Calculated properties

Compound, Symmetry, Functional, Mean bond length between the Y site and its 6 nearest neighbours [angstrom]
YVO4, P2/c, HSE06 hybrid DFT, 2.370
YAlN2, P2/m, GGA-PBEsol, 2.338